First-principles data

Zr2Ti3Si4 (P21/c) | HSE12 | near-Fermi-level density of states (DOS, window half-width ≈ 0.4 eV): 0.408 states/eV per atom
Ca3Mg2Ga (C2/m), Cd atom occupying a Ga lattice site, 1/6 substitution | r2SCAN meta-GGA | near-Fermi-level density of states (DOS, window half-width ≈ 0.4 eV): 0.660 states/eV per atom
ordered Pt5In0.5Ga2.5 (P2/m) | GGA-PBEsol | near-Fermi-level density of states (DOS, window half-width ≈ 0.4 eV): 0.296 states/eV per atom | arithmetic mean of the Voigt and Reuss shear moduli: 54.46 GPa | E_VRH: 149.9 GPa | max. Γ phonon freq. (computed cell): 243.4 cm⁻¹ | formation energy referenced to the Pbam phases of Pt5Ga3 and Pt5In3: 17.75 meV per atom | Poisson's ratio (Voigt–Reuss–Hill average): 0.376
Pd2CuSn (P4/mmm), neutral antisite Cu on the Sn sublattice, 32-atom supercell | rMS-RPBEl | near-Fermi-level density of states (DOS, window half-width ≈ 0.4 eV): 0.395 states/eV per atom
Ti4Nb12GaB15 (Fmm2) | HSE06 hybrid DFT | near-Fermi-level density of states (DOS, window half-width ≈ 0.4 eV): 0.232 states/eV per atom
Ti3MoRu2 (P4/mmm) | r²SCAN+rVV10 | near-Fermi-level density of states (DOS, window half-width ≈ 0.4 eV): 0.648 states/eV per atom
Ba6NO3F2 (C2/m), neutral Ba vacancy (site 2 of 2), 36-atom supercell | r2SCAN meta-GGA | near-Fermi-level density of states (DOS, window half-width ≈ 0.4 eV): 0.138 states/eV per atom
Y4C2Te (P2_1/m), Se atom occupying a Te lattice site, 1/4 substitution | r²SCAN+SOC | near-Fermi-level density of states (DOS, window half-width ≈ 0.4 eV): 0.475 states/eV per atom
TiRhCuAl (F-43m), Zn substituting for Al, 1 in 8 | GGA-PBEsol | near-Fermi-level density of states (DOS, window half-width ≈ 0.4 eV): 0.709 states/eV per atom
Hf4Ni2AsP (P-1) | OFR2 | near-Fermi-level density of states (DOS, window half-width ≈ 0.4 eV): 0.626 states/eV per atom
Co3Pd2 (P-6m2) | GGA-PBEsol | near-Fermi-level density of states (DOS, window half-width ≈ 0.4 eV): 1.078 states/eV per atom | spin polarization P close to the Fermi level: -55.98 % | maximum local spin moment: 2.025 μB
TaAu5 (P4/mmm), neutral Ta vacancy, 24-atom supercell | GGA-PBEsol | near-Fermi-level density of states (DOS, window half-width ≈ 0.4 eV): 0.449 states/eV per atom
antiperovskite Sc3InN (Pm-3m), Ga atom occupying an In lattice site, 1/7 substitution | HSE06 hybrid DFT | near-Fermi-level density of states (DOS, window half-width ≈ 0.4 eV): 0.386 states/eV per atom
NbPtGe (P21/m) | MS0 | near-Fermi-level density of states (DOS, window half-width ≈ 0.4 eV): 0.474 states/eV per atom
Pt3In2 (P6_3/mmc), Ru atom occupying an In lattice site (site 3 of 3), 1/16 substitution | GGA-PBEsol | near-Fermi-level density of states (DOS, window half-width ≈ 0.4 eV): 0.336 states/eV per atom | spin polarization P close to the Fermi level: -7.57 % | net spin magnetisation per cell: 2.407 μB | maximum local spin moment: 1.563 μB
ZrTi2N4 (Cmcm), Sb atom occupying a Ti lattice site, 25% Sb substitution | optB88-vdW | near-Fermi-level density of states (DOS, window half-width ≈ 0.4 eV): 0.150 states/eV per atom
Sn7Ge6Si3 (P3m1), neutral Sn vacancy (site 6 of 7), 48-atom cell | r2SCAN meta-GGA | near-Fermi-level density of states (DOS, window half-width ≈ 0.4 eV): 0.166 states/eV per atom
Hf4Ni3P8 (P-4m2), Zr atom occupying a Hf lattice site (10-fold site), 12.5% Zr substitution | rev-vdW-DF2 | near-Fermi-level density of states (DOS, window half-width ≈ 0.4 eV): 0.426 states/eV per atom
MnAu5Cu (P4/mmm), neutral Mn self-interstitial, 28-atom supercell | HSE06 hybrid DFT | near-Fermi-level density of states (DOS, window half-width ≈ 0.4 eV): 0.243 states/eV per atom | spin polarization P close to the Fermi level: -14.19 % | net spin magnetisation per cell: 23.29 μB | maximum local spin moment: 4.607 μB
Mg4Y5Ag (P4/mmm), Hf atom occupying an Y lattice site (site 3 of 3), 1/20 substitution | r²SCAN+SOC | near-Fermi-level density of states (DOS, window half-width ≈ 0.4 eV): 0.937 states/eV per atom
Sc3GaO (P6_3/mmc), In atom occupying a Ga lattice site, 1/6 substitution | r²SCAN+SOC | near-Fermi-level density of states (DOS, window half-width ≈ 0.4 eV): 0.779 states/eV per atom
RhPdCu6 (P4/mmm), neutral Cu vacancy (next to 8 Cu and 4 Rh), 32-atom supercell | r2SCAN meta-GGA | near-Fermi-level density of states (DOS, window half-width ≈ 0.4 eV): 0.672 states/eV per atom
Ca2TaPt3Ge4 (P-4m2) | r²SCAN-L | near-Fermi-level density of states (DOS, window half-width ≈ 0.4 eV): 0.410 states/eV per atom
Zr3Ti2Ir3 (P63/mcm) | HSE06 hybrid DFT | near-Fermi-level density of states (DOS, window half-width ≈ 0.4 eV): 0.753 states/eV per atom
TiAl3-type Pd3In (I4/mmm), Pt substituting for Pd (site 1 of 2), 1 in 24 | r²SCAN+rVV10 | near-Fermi-level density of states (DOS, window half-width ≈ 0.4 eV): 0.493 states/eV per atom
SrScPt2In (I-4m2), W atom occupying a Sc lattice site, 1/5 substitution | GGA-PBEsol | near-Fermi-level density of states (DOS, window half-width ≈ 0.4 eV): 0.675 states/eV per atom
La2PdCu3Al4 (P-4m2), neutral Cu vacancy (4-fold site), 40-atom supercell | r2SCAN meta-GGA | near-Fermi-level density of states (DOS, window half-width ≈ 0.4 eV): 0.582 states/eV per atom
TiNi5Si (P4/mmm), Ag atom occupying a Ni lattice site (12-fold site), 1/20 substitution | r²SCAN+rVV10 | near-Fermi-level density of states (DOS, window half-width ≈ 0.4 eV): 0.512 states/eV per atom
CrIrPt2 (P4/mmm) | r2SCAN meta-GGA | near-Fermi-level density of states (DOS, window half-width ≈ 0.4 eV): 0.990 states/eV per atom | spin polarization P close to the Fermi level: 48.09 % | maximum local spin moment: 2.956 μB
PdIn (Pm-3m) | HISS | near-Fermi-level density of states (DOS, window half-width ≈ 0.4 eV): 0.270 states/eV per atom
Sr2Au3Ga4Sb (C222) | r2SCAN meta-GGA | near-Fermi-level density of states (DOS, window half-width ≈ 0.4 eV): 0.361 states/eV per atom
Mg2RuPt9 (P4/mmm), neutral B interstitial, 24-atom supercell | OFR2 | near-Fermi-level density of states (DOS, window half-width ≈ 0.4 eV): 0.876 states/eV per atom